DFT results

orthorhombic C₆H₁₈AlCl₃N₂ (Pnma), +1% uniaxial strain along [100]; r2SCAN+D3(BJ) (remark: doubtful); harmonic average of the effective mass of holes over crystal directions 3.049 m_e
CeIrAl4Ge2 (P4/mmm); PBEsol+SOC (remark: doubtful: the average over energy may be far from the value at the Fermi level itself, and can even change the other way); D(E) averaged from about 0.2 eV below to about 0.2 eV above EF 1.151 states/eV per atom
tetragonal Co₅NiCu (I4mm); GGA-PBEsol; ΔEf 0.06 eV per atom
Pt5CuP (P4/mmm); LAK; D(E) averaged from about 0.2 eV below to about 0.2 eV above EF 0.696 states/eV per atom